Simulation summary

formula & symmetry & method & ΔH$_{mix}$ relative to Cs$_2$InCl$_5$ (I4mm) and Cs$_2$InBr$_5$ (I4mm) [meV/atom] \\
\hline
Cs$_2$InBr$_4$Cl & I4mm & hybrid DFT (HSE06) & 0.521 \\